Computed values

* a (10-11) grain boundary in Ru with S in hole 1: PET-MAD (a learned potential) segregation energy per defect -0.218 eV, boundary energy 0.134 J/m², excess volume 1.04 Å
* Ru (10-15) GB containing a vacancy at its loose site: r2SCAN segregation energy per defect -0.794 eV, boundary energy 2.83 J/m², excess volume 0.607 Å, specific resistance 0.7911 fΩ m²
* chemisorbed oxygen on Pd(111): HSE06 (our DFT code) O adsorption energy at 1/4 ML -1.15 eV, O adsorption energy from 1/4 to 1/2 ML -0.562 eV, O adsorption energy from 1/2 to 1 ML 1.06 eV, change in work function at 1/4 ML 0.62 eV
* a Σ7(123) grain boundary in W with O in hole 1: r2SCAN excess volume 0.436 Å, specific resistance 1.467 fΩ m²
* BCl insertion step at the H3C–Si(OH)3 bond: CCSD(T) at the basis limit insertion barrier 88.09 kJ/mol, reaction energy -226.38 kJ/mol, singlet-triplet gap of the attacker 247.59 kJ/mol
* a-Zr0.50Si0.50/Si contact sample 2 with interstitial P in the film (site 2, neighbors: 3 Zr, 3 Si): HSE06 with spin–orbit coupling segregation energy from the bulk -1.64 eV, shift of the electron barrier 0.180 eV
* O/Pt/Pt/Ag(111) at -3.7% strain: PET-MAD (a learned potential) O adsorption energy at 1/4 ML -2.15 eV, O adsorption energy from 1/4 to 1/2 ML -1.46 eV, O adsorption energy from 1/2 to 1 ML -0.171 eV, upright O vibration at 1/4 ML 450 cm⁻¹
* Ge-site Ga impurity in the amorphous overlayer of Ti0.50(Si,Ge)0.50/Si0.5Ge0.5 contact sample #4 (site #6, neighbors Ti ×7, Ge ×1, Si ×1): r²SCAN (VASP, relaxed) segregation energy from the bulk -0.292 eV, shift of the electron barrier -0.0253 eV, volume added by the dopant 0.200 Å³
* Si hopping along Si²⁺-O-Si⁴⁺ at a Si(110)/SiO2 interface, model D (across 18: Si-O-Si 140°): PET-MAD (a learned potential) formation energy relative to the atom in crystalline Si 3.83 eV, energy change in the hop 0.998 eV
* C migration along the Si⁴⁺-O-Si⁴⁺ bridge in amorphous SiO2 (model C, bridge 22, Si-O-Si angle 131°): PET-MAD (a learned potential) formation energy relative to the atom in crystalline Si 4.11 eV, migration barrier 0.365 eV
* C_Si at the a-Ti0.50Si0.50/Si interface (wide sample 10, layer 1, site 1, nearest neighbors: 1 Ti, 4 Si): a tunnelling model on r²SCAN (VASP, relaxed) log10 of the contact resistivity in Ω cm² -9.11
* adsorbed oxygen on a single-layer Tc skin on Ni(111) (slab strained by +1.5%): PET-MAD (a learned potential) (remark: a layer is far from its own lattice) O adsorption energy at 1/4 ML -3.83 eV, O adsorption energy from 1/4 to 1/2 ML -3.73 eV, O adsorption energy from 1/2 to 1 ML -2.67 eV, upright O vibration at 1/4 ML 580 cm⁻¹